Computed values

Q: What does HSE06 give for lithium oxide (P4₂/mnm, No. 136)?
A: The energy of formation is -1.83 eV/atom.
As measured, Li2O (cubic, Fm-3m) has a formation enthalpy of -597.9 kJ/mol, or -2.066 eV/atom (298.15 K).